{"compound": "CuAl2", "space_group": "I4/mcm, #140", "system": "randomly distributed F interstitials, concentration of 6.2 per 100 host sites", "method": "GGA-PBEsol", "density [g/cm³]": 4.42, "volume change from the perfect crystal with as many sites (uncertain by 0.5 points or more) [%]": 4.8}
{"compound": "monoclinic ZrO2", "system": "Hf at the Zr position complexed with Ge at the Zr position, charge +1, spin 1/2, about C1 symmetry, nucleus: O with 3 Zr at 2.15 to 2.27 Å and 1 Hf at 2.26 Å, 2.52 Å from the atom with the most spin", "method": "HSE", "principal ¹⁷O hyperfine value (smallest in size) [MHz]": -1.44, "principal ¹⁷O hyperfine value (middle in size) [MHz]": -1.52, "principal ¹⁷O hyperfine value (largest in size) [MHz]": -13.6, "core-polarization part of the isotropic ¹⁷O hyperfine coupling [MHz]": 3.08}
{"compound": "gaseous AlH3(NMe3)", "system": "name: trihydrido(trimethylamine)aluminium", "method": "binary-encounter-Bethe (BEB) theory on G0W0 levels//ωB97X-D3(BJ)", "remark": "not checked against measurements", "electron energy at the peak of the ionization cross section [eV]": 68}
{"compound": "amorphous In-Ga-Zn-O (In:Ga:Zn = 4:1:1)", "system": "In atom (with a share of the trapped electrons; neighbours O at 2.13, 2.21, 2.28 and 2.31 Å; nearest metal Ga at 2.60 Å; 1.92 Å from the defect) at an O vacancy with one H 3.2 Å away (charge -1; as H on metal; the missing O was bonded to 2 In, 1 Ga and 1 Zn; the metals nearest to the vacant site are Ga at 1.5 Å, In at 1.9 Å, In at 2.1 Å, Ga at 3.7 Å and In at 3.8 Å)", "method": "r²SCAN", "remark": "such values missed their lab check, which had only other elements; a learned potential made the glass; it may ionize in a larger cell; metals trap two of the electrons, and in HSE06 such forms are almost never as stable as charge +1; includes a lasting rearrangement of the glass; the sign means little, as η is near 1", "quadrupole coupling C_Q of ¹¹⁵In [MHz]": 259, "field-gradient asymmetry η": 0.98}